r²SCAN predicts that an O vacancy with added H and Cl near the interface of nitrided SiO2 on the polar faces of 4H-SiC (0.9 Å from interface 1 on the nitrided amorphous SiO2 side, Si face (0001) of 4H-SiC) (remark: one site in one model; shallow levels aren't counted) has a stable charge state across the 4H-SiC band gap of 0.00 e.
r²SCAN predicts that a C dangling bond (backed by three Si) with added NH2 near the interface of Al2O3 on 4H-SiC(0001) (at a depth of 1.1 Å in 4H-SiC, measured from interface 2 between its C face (000-1) and Al2O3) (remark: one site in one model; shallow levels aren't counted; a lower structure may be missing; the passivant also bonds to other atoms; its depth differs with its charge) has a stable charge state across the 4H-SiC band gap of 0.00 e.